DFT results

| Crystal | Symmetry | Case | Functional | Remark | Result |
|---|---|---|---|---|---|
| monoclinic HfO2 | - | S(O)–H(i) center, oxygen site having 3 hafnium neighbours, mean distance 2.08 Å, excess of spin-up over spin-down worth 1 μB at charge 0 and 0 μB at charge -1 | DD-r2SCAN | one charge is never the lowest (negative U); such values missed their lab check | lattice relaxation energy in charge state 0, starting from the relaxed structure of charge state -1 1.57 eV; Huang–Rhys factor in charge state 0, starting from the geometry of charge state -1 53; 1D effective phonon energy ħΩ, charge 0, 0/-1 CCD 26 meV; lattice relaxation energy in charge state -1, starting from the relaxed structure of charge state 0 1.96 eV; Huang–Rhys factor in charge state -1, starting from the geometry of charge state 0 62; 1D effective phonon energy ħΩ, charge -1, 0/-1 CCD 29 meV |
| wurtzite GaN | - | Li(Ga)–Zn(Ga) center, overall spin moment 1 μB when the defect charge is 0, 2 μB when it is -1, metastable arrangement when it is -1 | HSE06 | such values missed their lab check | lattice relaxation energy in charge state 0, starting from the relaxed structure of charge state -1 0.99 eV; Huang–Rhys factor in charge state 0, starting from the geometry of charge state -1 35; 1D effective phonon energy ħΩ, charge 0, 0/-1 CCD 26 meV; 1D effective phonon energy ħΩ, charge -1, 0/-1 CCD 28 meV; emission FWHM at 0 K for hole capture in charge state -1 0.43 eV |
| α-Al2O3 | - | v(O)–v(O) center, total magnetization (μB): 0 for q = +2, 1 for q = +1 | DD-r2SCAN | such values missed their lab check | lattice relaxation energy in charge state +2, starting from the relaxed structure of charge state +1 1.19 eV; Huang–Rhys factor in charge state +2, starting from the geometry of charge state +1 18; 1D effective phonon energy ħΩ, charge +2, +2/+1 CCD 56 meV; lattice relaxation energy in charge state +1, starting from the relaxed structure of charge state +2 1.17 eV; Huang–Rhys factor in charge state +1, starting from the geometry of charge state +2 18; 1D effective phonon energy ħΩ, charge +1, +2/+1 CCD 56 meV |
| diamond cubic Si | Fd-3m | Au(Si)–Mn(i) center, total magnetization (μB): 4 for q = 0, 5 for q = -1 | HSE06 | such values missed their lab check | lattice relaxation energy in charge state 0, starting from the relaxed structure of charge state -1 0.09 eV; Huang–Rhys factor in charge state 0, starting from the geometry of charge state -1 4.8; 1D effective phonon energy ħΩ, charge 0, 0/-1 CCD 20 meV; lattice relaxation energy in charge state -1, starting from the relaxed structure of charge state 0 0.09 eV; Huang–Rhys factor in charge state -1, starting from the geometry of charge state 0 4.6; 1D effective phonon energy ħΩ, charge -1, 0/-1 CCD 19 meV |
| 4H-SiC | - | B(C)–v(Si) center, at the h site of Si and the k site of C, spin moment 0 μB in charge state +3 and 1 μB in charge state +2 | DD-r2SCAN | it has rearranged away from the named sites; the spin is unsure; may be a broken-symmetry spin state; one charge is never the lowest (negative U); such values missed their lab check | lattice relaxation energy in charge state +3, starting from the relaxed structure of charge state +2 0.40 eV; Huang–Rhys factor in charge state +3, starting from the geometry of charge state +2 6.3; 1D effective phonon energy ħΩ, charge +3, +3/+2 CCD 56 meV; lattice relaxation energy in charge state +2, starting from the relaxed structure of charge state +3 0.34 eV; Huang–Rhys factor in charge state +2, starting from the geometry of charge state +3 5.5; 1D effective phonon energy ħΩ, charge +2, +3/+2 CCD 53 meV |